With LDA, we obtain for RhAu8 (I4/mmm) (+3% uniaxial strain along [001]) a calculated bandgap energy of 0.00 eV. With PET-OMat-S (machine-learned potential), we obtain for Mn4FePtNi4 (P4mm) (+1.6% biaxial strain in the (001) plane) (remark: doubtful: it relaxed to a cell whose proportions differ from the given one's by over 8%) an elastic strain energy of 0.322 meV atom⁻¹ and an avg. in-plane stress (+ = tension) of 0.323 GPa. Calculations on Ti4N3 (I4/mmm) (at 7.5 GPa) with r2SCAN yield a cell volume per atom of 10.5 A^3/atom. Calculations on Mn3Co4Al (Cmmm) (+0.75% biaxial strain in the (001) plane) with PBEsol yield a calculated bandgap energy of 0.00 eV. Calculations on LiFeN (Pmn21) with PBEsol yield an electronic density of states near the Fermi level (within about 0.2 eV) of 0.371 states/eV per atom. Calculations on CuCr2Se4 (Fd-3m) with HSE06 yield a calculated bandgap energy of 0.00 eV. As measured, it has a band gap of 0 eV (spinel, metallic, no gap). With HSE12, we obtain for CoCu2Sn4 (C2/m) a cell volume per atom of 18.7 A^3/atom. Calculations on GaVSe4 (P21212) with HSE06 yield a calculated bandgap energy of 0.00 eV. With WC, we obtain for cubic ScB12 an electronic density of states near the Fermi level (within about 0.4 eV) of 0.080 states/eV per atom. With vdW-DF-cx, we obtain for Pb3SnSe4 (C2/m) an E_form of -0.60 eV/atom. Calculations on Bi4Sn3O12 (I4/mmm) (on the lattice of Bi4Ti3O12) with r2SCAN+D3(BJ) yield an average electron effective mass of 0.39 m0. With PET-OMAD-S (machine-learned potential), we obtain for fcc Au (-0.75% biaxial strain in the (111) plane) an elastic strain energy of 0.720 meV atom⁻¹ and an avg. in-plane stress (+ = tension) of -0.948 GPa. Calculations on SrBaAs (I4/mmm) with PET-OMat-S (machine-learned potential) (remark: without LO-TO splitting) yield a top zone-centre optical mode of 151 1/cm. With r2SCAN, we obtain for GaBr2I (C2/m) (at 6 GPa) a direction-averaged hole mass m_h (harmonic mean) of 1.048 m0. Calculations on La6P2SbAs3 (Cm) (on the lattice of Y6P2SbAs3) with r2SCAN yield an electronic density of states near the Fermi level (within about 0.4 eV) of 0.185 states/eV per atom. Calculations on a nanosheet of InGaSSe with PBEsol yield an ionisation energy of 5.49 eV.